Calculated properties

crystal  case  method  remark  result
the gas-phase reaction CoCp2 + Si(OCH3)(OSiH3)3 → Co(CH3O)Cp + Si(OSiH3)3(cyclo[CHCHCHCHCH])  second reactant: a molecular model of a methoxy group; surface modeled: silica  PBE0-D3(BJ)//ωB97X-D3(BJ)  not checked against measurements; another of the model's groups binds in the highest saddle, which may lie too low; spin-contaminated  relative enthalpy of the transition state at 298 K, doublet path, step 1/2, versus separated reactants 137.4 kJ mol⁻¹
single Pt atom adsorbed on Cu(110)  -  transition-state theory on PBEsol with r²SCAN+rVV10's prefactor  the same calculation in r2SCAN+rVV10 missed its lab check on barriers  k_hop,2 per path, second-easiest direction (T = 25 °C) 1.8e-24 s⁻¹; k_hop,2 per path, second-easiest direction (T = 100 °C) 3.3e-17 s⁻¹; k_hop,2 per path, second-easiest direction (T = 250 °C) 6e-09 s⁻¹; k_hop,2 per path, second-easiest direction (T = 400 °C) 0.00023 s⁻¹
rutile TiO2  substitutional manganese on the titanium site, spin-polarized, total moment 4 μB at charge state -1 and 5 μB at charge state -2  r²SCAN + one-dimensional multiphonon theory with HSE06 coupling  the carrier changes its orbital on the way; depends on the cell's size; from an extrapolated curve; such values missed their lab check badly, and real capture can be far faster  direct MPE electron capture cross section at 300 K (initial charge -1) 4.1e-17 cm²
aqueous [Zr(C10H14N2O8)(H2O)2]²⁺ ion  dodecahedral, singlet, ligand bound by 2 amine N and 4 carboxyl O, protonated at carboxyl O ×2; ligand, in any protonation state: ethylenediaminetetraacetate  B3LYP-D4/C-PCM with 12 explicit outer waters  a species often fell apart among outer waters  mean zirconium–carboxyl oxygen bond length 2.152 Å; mean zirconium–amine nitrogen bond length 2.500 Å; ⟨r(Zr–OH2)⟩ 2.235 Å; number of H-bonds donated by the solute to the outer waters 6; n_HB accepted from outer-shell waters 2